* Rh₅Pt₃ (P4/mmm): PET-OMAD-S (machine-learned potential) C44 159.4 GPa, Poisson's ratio (Voigt–Reuss–Hill average) 0.292, polycrystalline P-wave velocity 5.412 km/s, transverse wave speed cT in a polycrystalline solid 2.933 km/s, elastic Debye temperature θD 404.0 K
* LaNi₄In₆ (I4̄2m): PET-OMat-S (machine-learned potential) C44 44.89 GPa, Poisson's ratio (Voigt–Reuss–Hill average) 0.282, polycrystalline P-wave velocity 4.251 km/s, transverse wave speed cT in a polycrystalline solid 2.342 km/s, elastic Debye temperature θD 286.2 K
* Mg₆LaCu₂ (P4/mmm): SevenNet-l3i5 (machine-learned potential) C44 15.78 GPa, Poisson's ratio (Voigt–Reuss–Hill average) 0.360
* Mg₂Sc₂Ir₄B (I4/mmm): SevenNet-0 (machine-learned potential) C44 17.77 GPa, Poisson's ratio (Voigt–Reuss–Hill average) 0.404, polycrystalline P-wave velocity 4.461 km/s, transverse wave speed cT in a polycrystalline solid 1.788 km/s, elastic Debye temperature θD 243.7 K
* YNbAsO (P4/nmm): SevenNet-0 (machine-learned potential) C44 25.86 GPa, Poisson's ratio (Voigt–Reuss–Hill average) 0.256, polycrystalline P-wave velocity 3.518 km/s, transverse wave speed cT in a polycrystalline solid 2.014 km/s, elastic Debye temperature θD 254.2 K
* MgScRhZn (F4̄3m): PBEsol C44 55.72 GPa, Poisson's ratio (Voigt–Reuss–Hill average) 0.340, polycrystalline P-wave velocity 5.035 km/s, transverse wave speed cT in a polycrystalline solid 2.479 km/s, elastic Debye temperature θD 327.2 K
* Cd₃ZnS₂Te₂ (P3m1): MACE-MPA-0+D3(BJ) (machine-learned potential) C44 10.45 GPa, Poisson's ratio (Voigt–Reuss–Hill average) 0.372, polycrystalline P-wave velocity 3.501 km/s, transverse wave speed cT in a polycrystalline solid 1.579 km/s, elastic Debye temperature θD 173.8 K
* Fe₂Al (I4/mmm): PET-OMat-S (machine-learned potential) C44 113.1 GPa, Poisson's ratio (Voigt–Reuss–Hill average) 0.244, polycrystalline P-wave velocity 5.816 km/s, transverse wave speed cT in a polycrystalline solid 3.384 km/s, elastic Debye temperature θD 487.4 K
* Zr₂AuAg (P4/mmm): EAM (force field) C44 44.10 GPa, Poisson's ratio (Voigt–Reuss–Hill average) 0.403, polycrystalline P-wave velocity 4.033 km/s, transverse wave speed cT in a polycrystalline solid 1.627 km/s, elastic Debye temperature θD 199.5 K
* ordered LaAs₀.₅Sb₀.₅ (P4/mmm): PET-OMat-S (machine-learned potential) C44 19.22 GPa, Poisson's ratio (Voigt–Reuss–Hill average) 0.265, polycrystalline P-wave velocity 3.969 km/s, transverse wave speed cT in a polycrystalline solid 2.243 km/s, elastic Debye temperature θD 232.8 K
* ordered Hf₂.₅Zr₀.₅Co₂ (P4/mmm): PET-OMat-S (machine-learned potential) C44 54.32 GPa, Poisson's ratio (Voigt–Reuss–Hill average) 0.328, polycrystalline P-wave velocity 4.161 km/s, transverse wave speed cT in a polycrystalline solid 2.107 km/s, elastic Debye temperature θD 273.2 K
* NiCu₈Ga₆ (R3̄): PET-OMat-S (machine-learned potential) C44 31.09 GPa, Poisson's ratio (Voigt–Reuss–Hill average) 0.386, polycrystalline P-wave velocity 4.116 km/s, transverse wave speed cT in a polycrystalline solid 1.772 km/s, elastic Debye temperature θD 246.8 K
* Cr₃Ni₁₂Zn (P4/mmm): MACE-MPA-0 (machine-learned potential) C44 130.2 GPa, Poisson's ratio (Voigt–Reuss–Hill average) 0.271
* Ga₄GeSb₂Te (I4̄2m): PBEsol C44 38.37 GPa, Poisson's ratio (Voigt–Reuss–Hill average) 0.253, polycrystalline P-wave velocity 4.092 km/s, transverse wave speed cT in a polycrystalline solid 2.354 km/s, elastic Debye temperature θD 258.1 K
* MnCoGe (P6̄2m): MACE-MPA-0 (machine-learned potential) C44 82.47 GPa, Poisson's ratio (Voigt–Reuss–Hill average) 0.330, polycrystalline P-wave velocity 5.226 km/s, transverse wave speed cT in a polycrystalline solid 2.633 km/s, elastic Debye temperature θD 372.9 K
* Cu₂MnSiS₄ (I4̄2m): SevenNet-0 (machine-learned potential) C44 28.81 GPa, Poisson's ratio (Voigt–Reuss–Hill average) 0.373, polycrystalline P-wave velocity 5.229 km/s, transverse wave speed cT in a polycrystalline solid 2.354 km/s, elastic Debye temperature θD 298.8 K
* MgZn2SSe2 (I-4m2): SevenNet-0 (machine-learned potential) C44 29.98 GPa, Poisson's ratio (Voigt–Reuss–Hill average) 0.328, polycrystalline P-wave velocity 4.642 km/s, transverse wave speed cT in a polycrystalline solid 2.349 km/s, elastic Debye temperature θD 273.5 K
* Ca₂ZnNBi (P4/mmm): PET-OMAD-S (machine-learned potential) C44 62.09 GPa, Poisson's ratio (Voigt–Reuss–Hill average) 0.189, polycrystalline P-wave velocity 4.689 km/s, transverse wave speed cT in a polycrystalline solid 2.904 km/s, elastic Debye temperature θD 351.7 K
* MgLaPd₄In₂ (R3̄m): PET-OMAD-S (machine-learned potential) C44 22.26 GPa, Poisson's ratio (Voigt–Reuss–Hill average) 0.386, polycrystalline P-wave velocity 3.713 km/s, transverse wave speed cT in a polycrystalline solid 1.603 km/s, elastic Debye temperature θD 201.8 K
* CsHgTlCl₆ (P312): MACE-MPA-0 (machine-learned potential) C44 3.44 GPa, Poisson's ratio (Voigt–Reuss–Hill average) 0.345, polycrystalline P-wave velocity 1.800 km/s, transverse wave speed cT in a polycrystalline solid 0.876 km/s, elastic Debye temperature θD 87.43 K
* CaSc₂Zn₉ (C2/m): MACE-MPA-0 (machine-learned potential) C44 39.36 GPa, Poisson's ratio (Voigt–Reuss–Hill average) 0.269, polycrystalline P-wave velocity 4.552 km/s, transverse wave speed cT in a polycrystalline solid 2.559 km/s, elastic Debye temperature θD 328.8 K
* MgIrAgIn (F4̄3m): PBEsol C44 77.71 GPa, Poisson's ratio (Voigt–Reuss–Hill average) 0.387
* ScPd5Ag2 (I4/mmm): MACE-MPA-0 (machine-learned potential) C44 61.02 GPa, Poisson's ratio (Voigt–Reuss–Hill average) 0.338, polycrystalline P-wave velocity 4.178 km/s, transverse wave speed cT in a polycrystalline solid 2.066 km/s, elastic Debye temperature θD 271.3 K
* zinc-blende MnSe: PBEsol C44 17.16 GPa, highest spin magnetic moment among all atomic sites 4.289 μB, Poisson's ratio (Voigt–Reuss–Hill average) 0.365, polycrystalline P-wave velocity 3.513 km/s, transverse wave speed cT in a polycrystalline solid 1.621 km/s, elastic Debye temperature θD 187.0 K [observed: MnSe (cubic, Fm-3m): Debye temperature 360 K]